Calculated properties

When Si5GeSb8 (space group Cc, #9) is calculated with r²SCAN (remark: doubtful: it includes the strain energy of another functional's geometry), the ΔHf is 0.33 eV/atom. We ran r²SCAN on Sc3CoAg2 (space group P4/mmm, #123) (remark: doubtful: it includes the strain energy of another functional's geometry) and found that its ΔHf is -0.31 eV/atom. When AuAgCu2In (space group R3m, #160) is calculated with WC (remark: doubtful: it includes the strain energy of another functional's geometry), the ΔHf is 0.12 eV/atom. When ScO2 (space group I41/amd) is calculated with HSE06, the ΔHf is -2.36 eV/atom. We ran PET-OMat-S (machine-learned potential) on SrRuCuZn (space group R3m, #160) and found that its ΔHf is 0.06 eV/atom. We ran r2SCAN-L on V2N (space group P4_2/mnm, #136) and found that its ΔHf is -0.96 eV/atom. In the lab, V2N (P-31m) shows a formation enthalpy of -264.5 kJ/mol (298 K). When Cs4AuI2Cl (space group P-1, #2) is calculated with PBEsol+D3 (remark: doubtful: it includes the strain energy of another functional's geometry), the ΔHf is -1.55 eV/atom. We ran PBEsol on BaCaMn4As4 (space group Pm, #6) (remark: not the ground state) and found that its ΔHf is -0.42 eV/atom.